Calculated properties

bare (110) face of tungsten, tetrakis(dimethylamido)zirconium adsorbed, 1.13 nm² cell; transition-state theory on r2SCAN+rVV10; Arrhenius activation energy of molecular desorption (250 °C): 4.15 eV; log10 of the prefactor of molecular desorption in s⁻¹ (250 °C): 24.2; log10 of the rate constant of molecular desorption in s⁻¹ (150 °C): -25.2; log10 of the rate constant of molecular desorption in s⁻¹ (250 °C): -15.7; log10 of the rate constant of molecular desorption in s⁻¹ (350 °C): -9.4; log10 of the rate constant of molecular desorption in s⁻¹ (450 °C): -4.8
W$_{5}$Si$_{3}$ (space group I4/mcm, no. 140), carbon-for-silicon substitution (C$_{\mathrm{Si}}$), the 4a Si site; r2SCAN + defect scattering theory (remark: not checked against measurements; may not be converged with the cell's size; spin-orbit coupling would change it); residual resistivity in the dilute limit (averaged over directions): 36.5 μΩ cm per at.%; residual resistivity in the dilute limit (along a): 33.4 μΩ cm per at.%; residual resistivity in the dilute limit (along c): 42.7 μΩ cm per at.%
reaction Ru(MeCp)2* + O* → Ru(cyclo[C(CH2)CHCHCHCH])(MeCp)* + OH* on Ru(0001); optB88-vdW//rev-vdW-DF2 (remark: the same calculation in rev-vdW-DF2 missed its lab check); activation barrier from the separately adsorbed reactants: 1.55 eV
amorphous MoO3 with 4.1 OH per nm² (a model of molybdenum's native oxide), reaction O-H* + HfCp2Me2 → O-Hf(C5H5)Me2* + CpH (HfCp2Me2 = bis(cyclopentadienyl)dimethylhafnium), 1.46 nm² cell, gas at 10 Pa; transition-state theory on r2SCAN+rVV10 (remark: this method missed its lab check on sticking probabilities; an upper limit; from a constrained structure, not a true saddle; one patch of a glass that a learned potential made; with estimated vibrations); log10 of the net rate per site in s⁻¹, ignoring competing reactions (150 °C): -5.4; log10 of the net rate per site in s⁻¹, ignoring competing reactions (250 °C): -4.7; log10 of the net rate per site in s⁻¹, ignoring competing reactions (350 °C): -4.3; log10 of the net rate per site in s⁻¹, ignoring competing reactions (450 °C): -3.9
amorphous Al$_{2}$O$_{3}$ surface with an OH density of 7.2 nm⁻², reaction Mo(CO)6 → Mo(CO)5* + CO at a full inhibitor layer of benzotriazole (bound by benzotriazole + OH* → C6H4N3* + H2O; 3.6 per nm²), less one molecule per cell,, 1.11 nm² cell; r2SCAN+rVV10 (remark: one patch of a glass that a learned potential made; the slab has a lower form); reacting Mo-O distance at the transition state: 2.86 Å; reacting Mo-C distance at the transition state: 3.38 Å
CrB-type ZrAl (space group Cmcm), averaged over orientations, single crystal with fully diffuse surfaces; r2SCAN + a Boltzmann size-effect model (remark: not checked against measurements; its bulk resistivity comes from a calculation that missed its lab check); square-wire resistivity at 295 K (5 nm wide): 72.3 μΩ cm; square-wire resistivity at 295 K (10 nm wide): 53.7 μΩ cm; square-wire resistivity at 295 K (20 nm wide): 44.6 μΩ cm; square-wire resistivity at 295 K (50 nm wide): 39.5 μΩ cm
bare RuO$_{2}$(110) surface, reaction H2 → H* + H*, 1.18 nm² cell, gas at 10 Pa; transition-state theory on r2SCAN+rVV10 (remark: this method missed its lab check on barriers; r2SCAN+rVV10's magnetism here may be an artefact); Arrhenius activation energy of the reaction from the adsorbed state (250 °C): 0.31 eV; log10 of the prefactor of the reaction from the adsorbed state in s⁻¹ (250 °C): 12.4; log10 of the rate constant of the reaction from the adsorbed state in s⁻¹ (250 °C): 9.4; log10 of the reverse rate constant in s⁻¹ (250 °C): 4.5; log10 of the forward rate per site in s⁻¹, ignoring the reverse reaction (250 °C): 3.2
amorphous phase of In-Ga-Zn-O with 1:3:2 cation stoichiometry, O atom (bonded to 2 In, 1 Ga and 1 Zn; to 1 In, 1 Ga and 1 Zn without the defect; 3.89 Å from the defect) at interstitial H (charge -1; as H on metal; nearest metals Zn at 1.7 Å, In at 1.8 Å, Ga at 2.8 Å, In at 3.2 Å and Zn at 3.2 Å); LAK on r2SCAN geometries (remark: such values missed their lab check; a learned potential made the glass; the structure isn't a minimum in HSE06; usually not the lowest form at this charge); quadrupole coupling C_Q of ¹⁷O: 3.11 MHz